DFT results

We ran HSE on Si at the Hf site near the interface of orthorhombic Hf$_{0.5}$Zr$_{0.5}$O$_2$(100) on a-SiO$_2$ (orthorhombic Hf$_{0.5}$Zr$_{0.5}$O$_2$, 6.3 Å from interface 1, O CN = 7) (remark: one site in one model; a metastable level; involves a charge at which the stack's own anions bond to each other; this method missed its lab check) and found that its defect charge transition energy (+2/+1) above the valence band edge of orthorhombic Hf$_{0.5}$Zr$_{0.5}$O$_2$ is 1.30 eV, its ε(+2/+1) below the CBM of orthorhombic Hf$_{0.5}$Zr$_{0.5}$O$_2$ is 4.27 eV, its (+2/+1) charge transition level above the a-SiO$_2$ VBM is 1.96 eV and its thermodynamic transition level (+2/+1), energy below the conduction band minimum of amorphous SiO$_2$ is 5.52 eV.